Calculated properties

When AuUO4 (#14) is calculated with r2SCAN, the max. atomic moment is 0.40 μ_B, the volume magnetization μ0M is 0.00 T and the lowest energy among non-FM spin configurations, referenced to FM is -12.2 meV per magnetic atom.
When Ni2Mn5O12 (#2) is calculated with PBE, the max. atomic moment is 2.33 μ_B, the volume magnetization μ0M is 0.00 T and the lowest energy among non-FM spin configurations, referenced to FM is -113 meV per magnetic atom.
We ran r²SCAN+U on CuMnF6 (#2) (remark: the magnetic order is undecided) and found that its max. atomic moment is 2.57 μ_B, its volume magnetization μ0M is 0.00 T and its lowest energy among non-FM spin configurations, referenced to FM is -9 meV per magnetic atom.
When CsFeS2 (Immm) is calculated with PBE, the max. atomic moment is 2.69 μ_B, the volume magnetization μ0M is 0.00 T and the lowest energy among non-FM spin configurations, referenced to FM is -390 meV per magnetic atom.
When CsCl-type GdAu is calculated with PBE, the max. atomic moment is 6.99 μ_B, the volume magnetization μ0M is 0.00 T, the absolute spin polarisation at the Fermi level is 0.0 % and the lowest energy among non-FM spin configurations, referenced to FM is -11 meV per magnetic atom.
We ran r²SCAN+U on Y3Co3Fe2O12 (#230) and found that its max. atomic moment is 3.96 μ_B, its volume magnetization μ0M is 0.10 T and its lowest energy among non-FM spin configurations, referenced to FM is -177 meV per magnetic atom.
When Ba9Sr40Zn26 (P2/m) is calculated with r2SCAN (remark: the magnetic order is undecided), the max. atomic moment is 0.14 μ_B, the volume magnetization μ0M is 0.00 T, the absolute spin polarisation at the Fermi level is 4 % and the lowest energy among non-FM spin configurations, referenced to FM is 302 meV per magnetic atom.
When Rb2FeO3 (Cmcm) is calculated with r²SCAN+U, the max. atomic moment is 3.03 μ_B and the volume magnetization μ0M is 0.00 T.
We ran r2SCAN on CaGd2TlN (#123) and found that its max. atomic moment is 6.98 μ_B, its volume magnetization μ0M is 0.00 T, its absolute spin polarisation at the Fermi level is 12 % and its lowest energy among non-FM spin configurations, referenced to FM is -2.8 meV per magnetic atom.
When BaMn3O4 (#8) is calculated with r²SCAN+U, the max. atomic moment is 4.05 μ_B, the volume magnetization μ0M is 0.00 T and the lowest energy among non-FM spin configurations, referenced to FM is -135 meV per magnetic atom.
We ran r²SCAN+U on CrTiO4 (#47) (remark: the magnetic order is undecided) and found that its max. atomic moment is 1.99 μ_B, its volume magnetization μ0M is 0.39 T, its absolute spin polarisation at the Fermi level is 100 % and its lowest energy among non-FM spin configurations, referenced to FM is 3 meV per magnetic atom.
When Ba2CuTcO5 (#47) is calculated with r²SCAN+rVV10, the max. atomic moment is 1.47 μ_B, the volume magnetization μ0M is 0.00 T, the absolute spin polarisation at the Fermi level is 0.0 % and the lowest energy among non-FM spin configurations, referenced to FM is -268 meV per magnetic atom.